Calculated properties

dissociation of adsorbed MoO$_{2}$Br$_{2}$ into adsorbed MoOBr$_{2}$ and O on Mo(111) by optB88-vdW//rev-vdW-DF2 (remark: this method puts whole depositions too far uphill) → reaction energy (each species adsorbed separately) -0.01 eV
methylated amorphous SiO2 (a model of SiOCH), with 2.8 Si-CH3 and 1.4 OH per nm², reaction Ru(chd)(CO)3 → Ru(chd)(CO)2* + CO (Ru(chd)(CO)3 = tricarbonyl(1,3-cyclohexadiene)ruthenium) at a full inhibitor layer of acetic acid (bound by AcOH + OH* → C2H3O2* + H2O; 0.7 per nm²), 1.45 nm² cell by rev-vdW-DF2//r2SCAN+rVV10 (remark: not checked against measurements; one patch of a glass that a learned potential made; the slab may have a lower form) → reaction energy (from the separated reactants to the adsorbed products) 0.83 eV, reaction energy (from the separated reactants to the separated products) 1.04 eV
surface reaction CCHCHCHC(C)CHC_ads → CCHC(C)CHCHCC_ads + H_ads on Ru(0001) with 3.9 × 10¹⁴ cm⁻² of preadsorbed O, 1.02 nm² cell by r2SCAN+rVV10//rev-vdW-DF2 (remark: not checked against measurements; the layer rearranges into a higher form than its reference, and a lower one may exist) → reaction energy (each species adsorbed separately) 0.95 eV
transfer of one hydrogen atom from adsorbed C$_{2}$H$_{5}$ to the Mo/N-terminated β-Mo$_{2}$N(001) surface to leave adsorbed CH$_{3}$CH by r2SCAN+rVV10//rev-vdW-DF2 (remark: not checked against measurements) → reaction energy (each species adsorbed separately) -0.02 eV